Calculated properties

When Pt<sub>2</sub>Ge (11-21) grown on ScPtSb (110) is calculated with r2SCAN+rVV10 (remark: this method failed a lab check: work of separation), the work of separation is 2.38 J/m².
We ran r2SCAN+rVV10 on CoB (110) grown on WC (10-11) and found that its work of separation is 5.04 J/m², its shortest distance across is 1.67 Å and its contact potential is 0.953 eV.